We ran HISS on unsaturated Si bond on an Si atom bonded to one Ge, one O and one Si near the interface of HfO2/SiO2 on Si0.75Ge0.25(001) with the in-plane lattice constant of Si (0.6 Å into the Si0.75Ge0.25 from interface 1, the upper (001) face of Si0.75Ge0.25 against SiO2, total charge +1, reaction: Si-H → bare Si + H on a nearby anion) (remark: one path at one site in one model; the same calculation in HSE06 missed its lab check) and found that its transition-state energy relative to the neutral passivated site and a hole at the valence-band top of Si0.75Ge0.25 is 2.38 eV and its final-state energy relative to the neutral passivated site and a hole at the Si0.75Ge0.25 valence-band maximum is 2.23 eV.